Simulation summary

Formula  Space group  Case  Functional  d_min(Ga–X) in bulk, X = any neighboring atom, charge state -1 [angstrom]  q_Löwdin(Ga), bulk, defect charge -1 [e]
Si  Fd-3m, No. 227  substitutional Ga on the Si site at the core of a vacancy-type Frank partial, Burgers vector 1/3⟨111⟩, line along ⟨110⟩, fault plane (111), core structure: 5/7 ring, with every atom fourfold, one defect per 15.4 Å of line  r2SCAN  2.38  -0.26